First-principles data

formula & case & theory & remark & result \\
\hline
α-cristobalite SiO$_2$(101) with single silanols (one OH per surface Si) at 4.9 per nm² & reaction Al-O-H* + HfCl4 → Al-O-HfCl3* + HCl (next cycle's ligand exchange; following O-H* + AlMe3 → O-AlMe2* + CH4 and then O-AlMe2* + H2O → O-AlMe(OH)* + CH4 and then O-AlMe(OH)* + H2O → O-Al(OH)2* + CH4; the grafted Al is bonded to one O and one OH of the surface), A = 1.63 nm² per surface cell & r²SCAN+rVV10 & this method missed its lab check on barriers & activation barrier relative to the adsorbed state 1.10 eV; relative energy of the transition state (zero = separated reactants) -0.70 eV; E$_b$,rev referenced to the adsorbed products 0.01 eV; overall barrier height, largest energy difference between any state and a later, higher one, counting desorption 1.38 eV \\
otherwise H-covered Si(001)-2×1 & reaction SiH3Cl(g) → SiH3* + Cl* (dissociative adsorption) at the two atoms of one dimer (bare Si and bare Si), 2.36 nm² cell & RPBE//r²SCAN+rVV10 & r2SCAN+rVV10 missed its lab check on barriers & activation barrier relative to the adsorbed state -0.08 eV; relative energy of the transition state (zero = separated reactants) 0.25 eV; activation energy of the reverse reaction 2.06 eV; energetic span δE, max(E$_j$ − E$_i$) with state j after state i 0.33 eV \\